First-principles data

- trigonal GaAl₂AsSb₂ (P3m1, No. 156): HSE06 calculated energy band gap 0.4 eV
- monoclinic MgCuSe₂ (Cm, No. 8): LAK calculated energy band gap 0.0 eV
- orthorhombic Na₂Li₄AsSb (Pmm2, No. 25): DD-r2SCANH calculated energy band gap 1.4 eV
- monoclinic Te₄O₄Se₃S (Cm, No. 8): LDA calculated energy band gap 1.2 eV
- tetragonal YZrIr₂Al (I4̄m2, No. 119), +2.4% strain along the [001] axis, no transverse cell relaxation: mBEEF calculated energy band gap 0.0 eV
- cubic BaCoIn₃ (Pm3̄m, No. 221): PBEsol+SOC calculated energy band gap 0.0 eV
- NaAgCl6 (R-3): HISS calculated energy band gap 1.4 eV
- trigonal SnGeSi₄ (P3m1, No. 156), under an applied pressure of 2 GPa: r2SCAN+rVV10 calculated energy band gap 0.2 eV
- cubic ZrIrAuIn (F4̄3m, No. 216): TM calculated energy band gap 0.0 eV
- W2N (P63/mmc), +0.8% biaxial strain in the (0001) plane: r2SCAN calculated energy band gap 0.0 eV
- triclinic Tl₂In₂Br₅Cl (P1, No. 1): evGW0@PBEsol calculated energy band gap 2.5 eV
- tetragonal Ti₂V₂Mn (I4/mmm, No. 139): BLYP calculated energy band gap 0.0 eV